When Sn2Zn3PtRh in P63/mmc is calculated with r2SCAN, the heat of formation is -0.42 eV/atom.
When the (111) surface plane of CuAg2SbTe4 in I-42m is calculated with r²SCAN+rVV10, the γ_surf is 0.38 J m⁻².
When Zr8C4N in R-3m is calculated with r²SCAN with the coupling to phonons, the linear specific heat coefficient γ_el (r2SCAN, incl. any SOC correction) is 10.35 mJ/(mol K²).
We ran Ziman's formula (on r²SCAN's electron-phonon coupling, with PBEsol's spin-orbit correction) on CuPt7 in Fm-3m and found that its temperature coefficient of the phonon-limited resistivity at 300 K (r2SCAN, with any spin-orbit correction) is 0.348 % per K.